formula  space group  case  functional  remark  result
Sn1 Ti1 V2  #131  Nb on the Ti site, 12.5% Nb  HSE  doubtful: the cells may differ in a second way, such as a distortion that only some of them made, so their differences needn't come from the stated change  D(E) averaged from about 0.4 eV below to about 0.4 eV above EF 0.829 states/eV per atom
Au9 Ba3 Sn2  #12  neutral missing Ba atom (18-fold site), 28-atom cell  r²SCAN  -  D(E) averaged from about 0.4 eV below to about 0.4 eV above EF 0.361 states/eV per atom
delafossite PdCoO₂  #166  Hf on the Co site, 1 in 7  PBEsol+U  -  D(E) averaged from about 0.4 eV below to about 0.4 eV above EF 0.339 states/eV per atom
Ag2 Al2 Ca1  #129  -  HSE  -  D(E) averaged from about 0.4 eV below to about 0.4 eV above EF 0.421 states/eV per atom
Ni2In3  P-3m1  V substituting for Ni, 1 in 12  r²SCAN  -  D(E) averaged from about 0.4 eV below to about 0.4 eV above EF 0.381 states/eV per atom; electron spin polarization in an energy window around EF 7.25 %; maximum local spin moment 2.547 Bohr magnetons
Ge1 Ir2 La1  #141  Si on the Ge site, 25% Si  optB88-vdW  -  D(E) averaged from about 0.4 eV below to about 0.4 eV above EF 0.405 states/eV per atom
Re3 S4 Ta1 Te4  #160  Sb on the Te site (next to 3 Re), 1 in 16  GGA-PBEsol  -  D(E) averaged from about 0.4 eV below to about 0.4 eV above EF 0.429 states/eV per atom
MgYIr4  F-43m  Pt substituting for Ir, 25% Pt  vdW-DF2  -  D(E) averaged from about 0.4 eV below to about 0.4 eV above EF 0.869 states/eV per atom
CoAuAgSn2  P3m1  neutral Au vacancy, 30-atom cell  HSE  -  D(E) averaged from about 0.4 eV below to about 0.4 eV above EF 0.321 states/eV per atom; electron spin polarization in an energy window around EF -13.35 %; maximum local spin moment 1.616 Bohr magnetons
La2MnAuN  P4/mmm  -  PBEsol+SOC  -  D(E) averaged from about 0.4 eV below to about 0.4 eV above EF 0.957 states/eV per atom; maximum local spin moment 3.133 Bohr magnetons; largest single-atom μ_orb (magnitude) 0.007 Bohr magnetons
Ta₄AlC₃ MAX phase  -  La on the Ta site (6-fold site), 12.5% La  optB88-vdW  -  D(E) averaged from about 0.4 eV below to about 0.4 eV above EF 0.280 states/eV per atom
Bi2Pd  Pa-3  neutral Bi-on-Pd antisite, 24-atom cell  HSE  -  D(E) averaged from about 0.4 eV below to about 0.4 eV above EF 0.427 states/eV per atom
C1 V2  #164  -  vdW-DF-cx  -  D(E) averaged from about 0.4 eV below to about 0.4 eV above EF 0.617 states/eV per atom
Al6 Co1 Ni6 Pt2 Ru1  #44  -  LDA  -  D(E) averaged from about 0.4 eV below to about 0.4 eV above EF 0.641 states/eV per atom
PdBiAs  P213  -  HSE  -  D(E) averaged from about 0.4 eV below to about 0.4 eV above EF 0.329 states/eV per atom
Ba4In2Te5Se3  P1  -  GGA-PBEsol  -  D(E) averaged from about 0.4 eV below to about 0.4 eV above EF 0.095 states/eV per atom